## SnCdI<sub>3</sub>Br (Cm, No. 8)
rev-vdW-DF2 results
mixing energy relative to CdSnBr<sub>4</sub> and CdSnI<sub>4</sub> in the C2/m structure: 6.386 meV/atom
hole effective mass m<sub>h</sub>* harmonically averaged over directions: 0.937 m0